Q: What does hybrid DFT (HSE06) give for interstitial silicon in diamond cubic elemental silicon (energetically preferred configuration in each charge state)?
A: The lowest principal value of the elastic dipole (positive if it expands the crystal) (charge -1, Fermi level at the valence band top) is 0.4 eV, the middle principal value of the elastic dipole (positive if it expands the crystal) (charge -1, Fermi level at the valence band top) is 8.2 eV and the highest principal value of the elastic dipole (positive if it expands the crystal) (charge -1, Fermi level at the valence band top) is 11.4 eV.

Q: What does hybrid DFT (HSE06) give for Al on Ge's site in α-quartz GeO2 in P3121 (in its lowest form at each charge) (remark: the supercell may bias an open shell's anisotropy; not checked against measurements)?
A: The slope of the formation energy with tensile biaxial strain in the (001) plane (charge 0) is -20 meV/%, the slope of the formation energy with tensile strain under uniaxial stress along [100] (charge 0, minimum over orientations) is -15 meV/% and the slope of the formation energy with tensile strain under uniaxial stress along [100] (charge 0, maximum over orientations) is 2 meV/%.

Q: What does HISS give for arsenic incorporated on the nitrogen sublattice in α-gallium mononitride (spin magnetic moments of 1 and 0 μB in charge states +1 and 0, respectively) (remark: this method missed its lab check)?
A: The transition level above valence band (+1/0) is 0.62 eV and the transition level below conduction band (+1/0) is 3.44 eV.
As measured, GaN (P63mc) has a defect level above the valence band of 0.6 eV (for As, donor-like state, approximate value).

Q: What does hybrid DFT (HSE06) give for tantalum incorporated on the copper sublattice in Cu₂O (dicopper oxide) in Pn-3m, no. 224?
A: The lowest stable charge is -1 e.

Task: estimate the hybrid DFT (HSE06) result for Si-doped wurtzite Al₀.₆₇Sc₀.₃₃N with Si on 12.5% of cation sites and charge-compensating vacancies on 4.17% of cation sites (fully relaxed, single Al₂₄Sc₁₆Si₆N₄₈ SQS, single domain) (remark: not checked against measurements).
Answer: elastic constant C11 290 GPa, elastic constant C12 135 GPa, elastic constant C13 116 GPa, elastic constant C33 222 GPa and elastic constant C44 95 GPa

Task: estimate the a collision-limit estimate on PBE0-D3(BJ) result for the gas-phase reaction GaH3(CO) → GaH3 + CO (remark: not checked against measurements).
Answer: log10 of an upper bound on the high-pressure rate constant in s⁻¹ (200 °C) 11.9, log10 of an upper bound on the high-pressure rate constant in s⁻¹ (300 °C) 12.5 and log10 of an upper bound on the high-pressure rate constant in s⁻¹ (400 °C) 13.0

Task: estimate the rev-vdW-DF2//r2SCAN+rVV10 result for the etch step HF(g) → F (on 1 In) + H (on 1 O) (HF splitting its H-F bond, starting over Zn and O) on amorphous InGaZnO4 with 6.9 OH per nm² (1.16 nm² cell) (remark: not checked against measurements; one patch of a glass that a learned potential made; other bonds change too; the surface is metastable, as it has a lower form).
Answer: energy of the same dissociation (from the separated reactants to its lowest product found, which may be bonded otherwise than in the equation) -0.89 eV

Task: estimate the r2SCAN-D4//PBE0-D3(BJ) result for the gas-phase reaction ZnEt2 + H2O → ZnEt(OH) + C2H6 (remark: not checked against measurements).
Answer: reaction enthalpy at 298 K -81.2 kJ/mol

Task: estimate the DFT (LDA) result for polar orthorhombic (Pca21) ZrO2 ((011) film at +3% biaxial strain, single domain, axis 1 the long one and 3 along the polarization as counted from fluorite) (remark: not checked against measurements).
Answer: piezoelectric constant e33 -2.00 C/m², piezoelectric constant e31 -2.73 C/m², piezoelectric constant e32 -2.28 C/m², piezoelectric constant e15 -0.51 C/m² and piezoelectric constant e24 0.70 C/m²

Q: What does HSE06+D3(BJ)//r2SCAN+rVV10 give for Ir_4/SiO₂(101) (α-cristobalite, 4.9 Si-CH₃ nm⁻²) (no reaction with the surface) (remark: the same calculation in r2SCAN+rVV10 missed its lab check; rests on an intact structure that is metastable against reacting with the surface)?
A: The energy of the heaped or upright form less the flat-lying form is -1.40 eV.

Task: estimate the DFT (r2SCAN) result for Ge₆MgNi₆ in P6/mmm, no. 191 (r²SCAN geometry).
Answer: ballistic conductance per area (across the (0001) plane) 0.786 ×10¹⁵ S/m², ballistic conductance per area (across the (10-10) plane) 0.441 ×10¹⁵ S/m², ballistic conductance per area (across the (11-20) plane) 0.441 ×10¹⁵ S/m² and ballistic conductance per area (across the (10-11) plane) 0.547 ×10¹⁵ S/m²

Q: What does r2SCAN + transition-state theory with r2SCAN vibrations give for ruthenium divacancy in Ru (elemental ruthenium) in P6₃/mmc, no. 194 (remark: this method missed its lab check on diffusion in compounds, but not in pure metals)?
A: The log10 of the defect's own diffusion coefficient in cm²/s at 300 °C (along c) is -13.5.

Task: estimate the B3LYP-D4/C-PCM result for the first transition state for Si–Ge bond cleavage in SiH₂(GeH₃)-GeH₃ (SiGe cluster model) by HF in water (3 further explicit waters, etchant at 1 mol/L, associative path; at this point: Si-F forms and 2 H transfers).
Answer: Si-Ge distance (bond to the leaving group) 2.515 Å, magnitude of the imaginary frequency 432 cm-1, Si-F distance (forming bond) 1.918 Å and angle between the forming bond and the bond to the leaving group 177 degrees

Q: What does ωB97M-V//PBE0-D3(BJ) give for the gas-phase reaction SiF4 + NH3 → SiF3(NH2) + HF (remark: not checked against measurements; the barrier from the reactants' complex may be much higher)?
A: The activation enthalpy at 298 K (one step, from separated reactants) is 100.3 kJ/mol, the Gibbs energy of activation at 298 K and 1 bar (one step, from separated reactants) is 141 kJ/mol, the Gibbs energy of activation at 500 K and 1 bar (one step, from separated reactants) is 169 kJ/mol and the Gibbs energy of activation at 700 K and 1 bar (one step, from separated reactants) is 197 kJ/mol.

Q: What does r2SCAN-D4//ωB97X-D3(BJ) give for the gas-phase dissociative electron attachment e⁻ + Mo(cod)(CO)2 → Mo(CO)2⁻ + cod (cod: 1,5-cyclooctadiene) (remark: not checked against measurements)?
A: The thermochemical threshold energy at 0 K is 1.58 eV.

Q: What does ωB97M-V//ωB97X-D3(BJ) give for the oxidative addition [Rh(Me-amd)(CO)₂] + NH₃ → [RhH(Me-amd)(NH₂)(CO)₂] in the gas phase (Me-amd: N,N'-dimethylacetamidinate) (remark: this method missed its lab check on transition metals' reaction enthalpies; a species has a lower, rearranged form)?
A: The reaction enthalpy at 298 K is 106.8 kJ/mol, the Gibbs energy of reaction at 100 °C and 1 bar is 166.0 kJ/mol, the Gibbs energy of reaction at 200 °C and 1 bar is 181.7 kJ/mol, the Gibbs energy of reaction at 300 °C and 1 bar is 197.1 kJ/mol and the Gibbs energy of reaction at 400 °C and 1 bar is 212.3 kJ/mol.